| Crystal | Symmetry | System | Functional | Remark | Result |
|---|---|---|---|---|---|
| a P vacancy with added F near the interface of pseudomorphic In0.5Ga0.5As on InP(001) | - | 2.3 Å into the InP from interface 1 | HISS | one site in one model; a metastable level in HSE06; includes a wider rearrangement of the stack; the same calculation in HSE06 missed its lab check | ε(+1/0) − E_VBM, In0.5Ga0.5As 0.22 eV |
| bare rutile SnO2(110) | - | etch step *SnF + HF(g) → *SnF-F + H (on 1 O) (HF splitting its H-F bond; once the site has reacted with 1 HF), 1.29 nm² cell | r2SCAN+rVV10 | sensitive to the slab's thickness | outward supercell dipole with surface-bound products minus that of the starting surface 0.04 e Å |
| 2H-MoS2 | - | selenium–hydrogen defect pair (Se_S–H_i), 2H polytype, at the measured lattice, charge +1, C3v symmetry, local vibrational mode: the 2nd highest of 2, a bend or wag of H across its bond to S, 2-fold degenerate | PBEsol | - | harmonic frequency 514 cm-1 |
| amorphous In-Zn oxide (In:Zn = 1:5) | - | interstitial H (charge -1) | r²SCAN | not checked against measurements; a learned potential made the glass; without the cell's charged background, about 0.2 eV higher per unit of positive charge; with the core hole its sign may differ; some sites aren't minima in HSE06; some sites include a lasting rearrangement of the glass; most sites probably have a lower form | site-averaged initial-state chemical shift of the O 1s binding energy (mean for neighbouring O atoms up to 4 Å from the defect, relative to their own defect-free values, 24 defect sites) -0.08 eV; initial-state ΔEB(O 1s) (mean for the defect's O neighbors within 4 Å, referenced to the same atoms in the defect-free cell, lowest of 24 sites) -0.24 eV; initial-state O 1s ⟨EB(with defect) − EB(without defect)⟩ over the same O atoms within 4 Å of the defect (maximum of 24 sites) 0.18 eV |
| GaAl3P4 | P-43m | Be on Ga's site, an ordered alloy, in the growth that favours it most, with chemical potentials relative to the elements of -0.23 eV for Be and -0.56 eV for Ga | r2SCAN with HSE06 band edges | not checked against measurements | ΔEf(q = +1) with the Fermi energy at the VBM 2.05 eV; ΔEf(q = -1) with the Fermi energy at the VBM 1.47 eV; formation energy for EF in the middle of the band gap 0.31 eV |
| monoclinic HfO2 | P21/c | La on Hf's site next to W on Hf's site, charge -2, spin 3/2, about C1 symmetry, nucleus: La with 7 O at 2.24 to 2.48 Å, part of the defect, 3.83 Å from the atom with the most spin | HSE06 | - | net unpaired spin inside the atomic Voronoi polyhedron 0.010 electrons; local p-channel spin population (PAW-sphere projection) 0.001 electrons; d contribution to the site's PAW-sphere spin magnetisation 0.006 electrons; f-orbital spin population in the atom's PAW sphere 0.003 electrons |
| ZrO2 (Pca2₁) doped with Sn at 6.25% of the cation sublattice | - | (001) film, 0% biaxial strain, Zr30Sn2O64 SQS cell, homogeneous polarization switching via the tetragonal phase | PBEsol | not checked against measurements | ferroelectric switching barrier 40.7 meV per formula unit; energy of the switched state relative to the initial state, with the dopant sites unchanged 0.9 meV per formula unit; Ps = ΔP/2 along the c axis 52.4 μC/cm² |
| amorphous Ga-Zn-O with Ga:Zn = 1:2 | - | O atom (bonded to 1 Ga and 2 Zn at 1.83 to 1.92 Å), melt-quench model no. 5, without defects | r2SCAN with semicore states | such values missed their lab check; a learned potential made the glass | C_Q (e²qQ/h) of ¹⁷O 3.84 MHz |
| Ru | P63/mmc | Al-F pair (Al on Ru's site and F off-centre on a vacant Ru site), 96-site supercell, 3.60 Å apart, on lattice sites 4.27 Å apart, sharing 3 host neighbours, F beside 3 Ru | r²SCAN | - | closest F-Ru contact 2.13 Å; F off-site displacement 0.69 Å |
| amorphous In-Ga-O with In:Ga = 2:1 | - | O atom (bonded to 3 In and 1 Ga at 1.90 to 2.31 Å), melt-quench model no. 5, without defects | LAK on r2SCAN geometries | such values missed their lab check; a learned potential made the glass | C_Q (e²qQ/h) of ¹⁷O -2.30 MHz |
| clean hexagonal La2O3(0001) surface | - | reaction La(CH3COO)* + CH3COOH(g) → La(CH3COO)2* + H* (on O) at a top La atom (originally bonded to 6 O), 1.20 nm² slab cell | r2SCAN+rVV10 | not checked against measurements | ΔE_rxn for the ligand-uptake step -2.20 eV |
| IrCl(CO)3 adsorbed on CO-precovered Ir(111) with 5.8 CO per nm² | - | slab cell with a surface area of 1.03 nm² | rev-vdW-DF2 | this method missed its lab check on clean surfaces; the layer rearranges into a higher form than its reference, and a lower one may exist; it may split as it lands | adsorption energy difference from the bare surface (positive if weaker) 0.86 eV |
| β-Si3N4(0001) with a NH2 coverage of 6.0 nm⁻² and a NH coverage of 6.0 nm⁻² | - | etch step (*N)2(*NH)SiF + HCl(g) → (*N)(*NH)SiClF + *NH (HCl breaking the Si-N back bond (to *N)), 1.50 nm² slab cell | r2SCAN+rVV10 | the saddle covers only a later part of the step | zero-point energy contribution to the activation energy from the adsorbed state -0.03 eV; ΔZPE of the transition state relative to the separated reactants 0.12 eV |
| a-SiO2 surface, OH coverage 4.1 nm⁻² | - | etch step (*O)2Si(OH)2 + H2O(g) → (*O)Si(OH)3 + *OH (H2O breaking the Si-O back bond), Si site with initial Si–O bond lengths of 1.60, 1.63, 1.64 and 1.64 Å, cell area 1.45 nm² | ωB97M-V//r2SCAN+rVV10 with a CCSD(T) cluster correction | not checked against measurements; one patch of a glass that a learned potential made; one site of one small amorphous model; the surface is metastable, as it has a lower form | reaction energy ΔEr from the isolated reactants to the product -0.24 eV |
| the gas-phase dissociative ionization e⁻ + Hf(allyl)(NMe2)3 → Hf(allyl)(NMe2)2 + NMe2⁺ (rearranged) + 2 e⁻ | - | - | ωB97M-V//ωB97X-D3(BJ) | not checked against measurements | reaction threshold energy from thermochemistry at 0 K 9.35 eV |
| wurtzite AlN | - | carbon–scandium defect pair (C_N–Sc_Al), charge +3, atom: Al with 4 N at 1.81 to 2.34 Å and 1 C at 2.00 Å, 2.0 Å from the defect | r²SCAN | - | net Bader charge on Al in the ground state 2.38 e; shift in the QTAIM atomic charge of Al from its value in the defect-free crystal -0.02 e |
| reaction Al(dmap)I2* → Al(dmap)I* + I* on Al-terminated NiAl(100) | - | dmap: 1-dimethylamino-2-propoxide | harmonic transition-state theory on rev-vdW-DF2 | this method missed its lab check on barriers; no saddle, as the path falls straight to the products | log10(kf/s⁻¹) at 200 °C 11.8; log10(kf/s⁻¹) at 300 °C 12.0; log10(kf/s⁻¹) at 400 °C 12.1; log10 of the backward rate constant in site⁻¹ s⁻¹ at 300 °C and unit coverages 8.7; log10 of the reactive sticking probability at 300 °C 0.0 |
| surface reaction CoCl2(ads) → CoCl(ads) + Cl(ads) on CoAl(110) (Al/Co termination, Al precoverage 14.3 nm⁻²) | - | slab cell with a surface area of 0.91 nm² | optB88-vdW//rev-vdW-DF2 | the same calculation in rev-vdW-DF2 missed its lab check on clean surfaces' barriers | energy of the activated complex relative to the reactant in the gas phase -4.41 eV |
| romarchite (SnO) | - | indium–indium defect pair (In_Sn–In_Sn), defect charge of 0 | r²SCAN | - | average partial charge from Bader analysis of 2 oxygen atoms 2.8 Å away from the defect center -1.30 e; average partial charge from Bader analysis of 2 oxygen atoms 2.9 Å away from the defect center -1.30 e; average partial charge from Bader analysis of 4 oxygen atoms 3.8 Å away from the defect center -1.30 e; average partial charge from Bader analysis of 2 tin atoms 3.9 Å away from the defect center 1.33 e; net atomic charge from Bader analysis for one Sn atom 4.6 Å from the center of the defect 1.33 e; average partial charge from Bader analysis of 3 tin atoms 4.7 Å away from the defect center 1.33 e |
| trigonal W2C | P-31m | chlorine interstitial defect (Cl_i), P_HCl = P_H2 = 1 bar, solid solution only, compounds not considered | PBEsol on rescaled r2SCAN geometries | not checked against measurements | log₁₀ solubility of Cl (Cl/host atomic ratio) at 100 °C -89.2; log₁₀ solubility of Cl (Cl/host atomic ratio) at 400 °C -52.1; log₁₀ solubility of Cl (Cl/host atomic ratio) at 800 °C -34.9 |
| β-SiC | - | molybdenum incorporated on the silicon sublattice (Mo_Si), 3C polytype, charge +1, spin 1/2, about D2d symmetry, nucleus: C with 3 Si at 1.89 to 1.91 Å and 1 Mo at 1.98 Å, 1.98 Å from the atom with the most spin, mean of 4 alike | r2SCAN on HSE06 geometries | - | net unpaired spin inside the atomic Voronoi polyhedron 0.017 electrons |
| added helium atom in amorphous Ru50Ta50 | - | single cell, highest saddle of the easiest percolating path, local environment Ta(1.97), Ta(2.08), Ta(2.09), Ta(2.52) Å, no ZPE | r²SCAN | not checked against measurements; for H in metallic glasses such barriers are mostly above the measured ones; a learned potential made the glass | Q_perm per atom, from He gas 4.15 eV |
| O vacancy near the interface of SiO2 with the polar basal-plane faces of 4H-SiC, model 3 | - | a-SiO2, 3.8 Å from interface 1 with the Si-terminated (0001) face of 4H-SiC, 2-Si-bonded site | r²SCAN | one site in one model; includes a wider rearrangement of the stack; its rebonding leaves an atom further out short of a bond; not converged with the cell's size; the same calculation in HSE06 missed its lab check | +2/0 trap level above the valence band edge of 4H-SiC 0.73 eV |
| reaction V(NCO)4(g) + e⁻ → V(NCO)3(g) + NCO⁻(g) | - | - | ωB97M-V//ωB97X-D3(BJ) | not checked against measurements; far from the other functionals; a structure keeps a stray imaginary mode | reaction threshold energy from thermochemistry at 0 K -0.43 eV |